ordered Cd₀.₅Mg₀.₅S (R3m, rhombohedral) by DFT-PBEsol -> density 3.545 g/cm³, mean distance to the closest neighbouring atom 2.461 Å, unit-cell edge length a 4.059 Å, cell length c 19.79 Å, avg. NN distance at the Mg site (4 neighbors) 2.452 Å